Computed values

Q: What does r2SCAN give for Zr2ZnGa2(211) (space group P4/mbm)?
A: The workfunction is 4.17 eV.

Task: estimate the r2SCAN result for Nb3V5(114) (space group Cmmm).
Answer: workfunction 4.55 eV

Task: estimate the r2SCAN result for LaMg2Pd(112) (space group Cmcm).
Answer: workfunction 3.46 eV

Q: What does r2SCAN give for the (100) surface of ZrNi2 (space group Fd-3m) (no spin)?
A: The workfunction is 3.89 eV.

Task: estimate the r2SCAN result for CePt4B(10-11) (space group P6/mmm).
Answer: workfunction 4.26 eV

Q: What does r²SCAN+rVV10 give for MgIn3(221) (space group Pm-3m)?
A: The workfunction is 3.95 eV.

Experimentally, TiSi2 (Fddd) has a work function of 3.95 eV.
Task: estimate the r2SCAN result for C40 titanium disilicide(0001).
Answer: workfunction 3.79 eV

Task: estimate the r2SCAN result for Sc4Ni3Ir(211) (space group Im-3m) (spin-paired calculation).
Answer: workfunction 3.36 eV

Task: estimate the r2SCAN result for MgCu2(100) (space group Fd-3m).
Answer: workfunction 3.92 eV

Q: What does r²SCAN+rVV10 give for Sc3RuSi3(101) (space group Pnma)?
A: The workfunction is 3.66 eV.

Task: estimate the r2SCAN result for ditantalum silicide(112) (space group I4/mcm).
Answer: workfunction 4.08 eV

Task: estimate the r²SCAN+rVV10 result for SnIr2O6(001) (space group C2/m).
Answer: workfunction 5.56 eV

Q: What does r2SCAN give for TiW(331) (space group Fd-3m)?
A: The workfunction is 4.05 eV.

Task: estimate the r2SCAN result for cubic Laves phase HfNi2(210) (spin-paired calculation).
Answer: workfunction 4.00 eV

Q: What does r2SCAN give for Th3Ge2(211) (space group P4/mbm)?
A: The workfunction is 3.19 eV.

In the lab, WO2 (P21/c) shows a work function of 4.95 eV.
Task: estimate the r2SCAN result for rutile tungsten dioxide(221).
Answer: workfunction 4.43 eV

Q: What does r2SCAN give for MnPt3B(100) (space group Pm-3m)?
A: The workfunction is 5.41 eV.

Q: What does r2SCAN give for Rh3B(023) (space group Cmcm)?
A: The workfunction is 5.15 eV.

Task: estimate the r2SCAN result for the (001) surface of SmNi2P2 (space group I4/mmm) (no spin).
Answer: workfunction 2.45 eV

Q: What does r2SCAN give for ScRhAl5(101) (space group P4/mmm)?
A: The workfunction is 3.82 eV.

Q: What does r²SCAN+rVV10 give for LaPdSb2(101) (space group P4/nmm)?
A: The workfunction is 4.48 eV.

Q: What does r2SCAN give for NiCuSb2(01-12) (space group P-3m1) (spin-paired calculation)?
A: The workfunction is 4.64 eV.

Task: estimate the r2SCAN result for the (001) surface of V4Ru5Zn (space group P4/mmm).
Answer: workfunction 4.29 eV

Q: What does r2SCAN give for WZn3(210) (space group Pm-3m)?
A: The workfunction is 4.30 eV.